crystal & system & functional & result \\
\hline
GaSb (110) surface, otherwise clean & reaction CH3* → CH2* + H* (decomposition of an adsorbed fragment; the group's H moves to a surface Ga atom that is two bonds from its site, and its C atom bonds to a surface Sb atom that is bonded to its site) at two bonded surface atoms (Ga-CH3 and Sb-H), 1.58 nm² cell & r2SCAN+rVV10 & interatomic distance of the newly created H-Ga bond in the reaction product 1.56 Å; interatomic distance of the newly created C-Sb bond in the reaction product 2.18 Å \\
GaAs(001)-c(4×4)α, otherwise clean & reaction C(CH3)3* → H* + CH2C(CH3)2(g) (β-hydride elimination; the group's β H atom goes to a surface Ga atom that is two bonds from its site) at the two atoms of one dimer (Ga-C(CH3)3 and bare As), the dimer is the middle one of its block, 1.28 nm² cell & r2SCAN+rVV10 & interatomic distance of the newly created H-Ga bond in the reaction product 1.55 Å \\